Computed values

At the Boltzmann equation in r²SCAN+rVV10 level, Sr<sub>2</sub>SbI (space group R-3m) (temperature: 300) shows an isotropic average of the lattice thermal conductivity tensor at room temperature (Boltzmann transport, r2SCAN meta-GGA) of 1.22 W/m·K, a κ<sub>lat</sub> along the lowest-conductivity axis (T = 300 K, BTE, r²SCAN) of 1.02 W/m·K, a max/min LTC anisotropy at room temperature (DFT-r2SCAN + BTE) of 1.30, a mean relative spectral width of the phonon modes at room temperature from Boltzmann transport theory at the r²SCAN level of 2.75 % and a wave-like tunneling fraction of the lattice thermal conductivity at room temperature from the Boltzmann transport equation with r2SCAN of 5.45 %. At the Boltzmann equation in r²SCAN+rVV10 level, Tl<sub>3</sub>InTe<sub>4</sub> (thallium indium telluride) (space group I-42m) (temperature: 300) shows an isotropic average of the lattice thermal conductivity tensor at room temperature (Boltzmann transport, r2SCAN meta-GGA) of 0.39 W/m·K, a κ<sub>lat</sub> along the lowest-conductivity axis (T = 300 K, BTE, r²SCAN) of 0.26 W/m·K, a max/min LTC anisotropy at room temperature (DFT-r2SCAN + BTE) of 2.42, a mean relative spectral width of the phonon modes at room temperature from Boltzmann transport theory at the r²SCAN level of 6.66 % and a wave-like tunneling fraction of the lattice thermal conductivity at room temperature from the Boltzmann transport equation with r2SCAN of 17.79 %. According to Boltzmann equation in r²SCAN, NaMoO<sub>2</sub> (sodium molybdenum oxide) (space group P-1) (temperature: 300) has an isotropic average of the lattice thermal conductivity tensor at room temperature (Boltzmann transport, r2SCAN meta-GGA) of 10.55 W/m·K, a κ<sub>lat</sub> along the lowest-conductivity axis (T = 300 K, BTE, r²SCAN) of 6.32 W/m·K, a max/min LTC anisotropy at room temperature (DFT-r2SCAN + BTE) of 2.11, a mean relative spectral width of the phonon modes at room temperature from Boltzmann transport theory at the r²SCAN level of 1.15 % and a wave-like tunneling fraction of the lattice thermal conductivity at room temperature from the Boltzmann transport equation with r2SCAN of 3.27 %. According to Boltzmann equation in r²SCAN, TaBO4 (space group I41/amd) (temperature: 300, grain: 20) has an isotropic average of the lattice thermal conductivity tensor at room temperature (Boltzmann transport, r2SCAN meta-GGA) of 46.10 W/m·K, a κ<sub>lat</sub> along the lowest-conductivity axis (T = 300 K, BTE, r²SCAN) of 43.16 W/m·K, a max/min LTC anisotropy at room temperature (DFT-r2SCAN + BTE) of 1.20, a mean relative spectral width of the phonon modes at room temperature from Boltzmann transport theory at the r²SCAN level of 0.65 %, a wave-like tunneling fraction of the lattice thermal conductivity at room temperature from the Boltzmann transport equation with r2SCAN of 0.99 % and an average lattice thermal conductivity at room temperature for a grain size of 20 nm (r2SCAN) of 9 W/m·K.